Task: estimate the r²SCAN+rVV10 result for SrZrO3(101) [Pnma] on SrTiO3(100) [Pm-3m], fit 2.
Answer: work of separation W_sep 3.05 J m-2, shortest interatomic distance across the interface 1.95 Å and interfacial dipole step Δ_dip -2.74 eV

Q: What does r²SCAN+rVV10 give for AlInAs2(100) [P-4m2] [zincblende (110)] on PrAlO3(11-20) [R-3c]?
A: The ideal work of separation is 1.41 J m-2, the shortest interatomic distance across the interface is 1.79 Å and the interface dipole (ID) is 1.23 eV.

Q: What does r²SCAN+rVV10 give for P21/m Pt6Si5(001) on Fm-3m Pt(111)?
A: The ideal work of separation is 4.33 J m-2, the shortest interatomic distance across the interface is 2.29 Å and the Φ(film) − Φ(substrate) is -0.83 eV.

Task: estimate the r²SCAN+rVV10 result for SrGa4(112) [I4/mmm] on CuCrO2(1-102) [R-3m] (remark: this method failed a lab check: work of separation).
Answer: ideal work of separation 1.11 J m-2